Calculations on Ta at the Σ13 (431)[-111] symmetric tilt grain boundary in bcc Mo (0.99 solute atoms per nm²) with RPBE (remark: the same calculation in r2SCAN missed its lab check) yield a minimum segregation energy over all sites, relative to the most stable bulk Mo site (negative if bound) of -0.20 eV.